DFT results

When InGa2N3 in I-4m2 is calculated with DFT (PBEsol) (remark: doubtful), the static relative permittivity is 12.

When FePt2Ni4 in R-3m is calculated with DFT (r2SCAN), the magnetic moment per atom is 1.0 μB/atom.

We ran DFT (LDA) on Pb5Ge2Si5 in No. 156 and found that its mass density is 7.043 g cm⁻³, its average nearest-neighbor distance is 2.578 angstrom, its unit-cell edge length a is 3.822 angstrom, its lattice parameter c is 24.63 angstrom and its average distance from the Pb site to its 4 nearest neighbors is 3.067 angstrom.

When Cu3Au-type ZrIr3 is calculated with DFT (r2SCAN), the average DOS within approximately ±0.2 eV of the Fermi level is 0.634 states/eV per atom and the Fermi velocity averaged over the Fermi surface is 5.334 10⁵ m/s.